DFT results

Crystal	System	Theory	Remark	Transition-state energy relative to the adsorbed reactant [eV]
SiH<sub>3</sub>Cl* dissociation into SiH<sub>2</sub>Cl* and H* on Si-terminated NbSi<sub>2</sub>(10-12) with 5.2 preadsorbed I atoms per nm²	lateral cell area: 1.53 nm²	RPBE//rev-vdW-DF2	the saddle has no imaginary mode on a rigid slab; the layer rearranges into a higher form than its reference, and a lower one may exist; getting through the layer probably has a higher barrier; the reactant is unbound in this method, so this means little	0.26
the reaction CH3NH* → CH2NH* + H* on Pt(111)	-	r²SCAN+rVV10//rev-vdW-DF2	the same calculation in rev-vdW-DF2 missed its lab check	0.66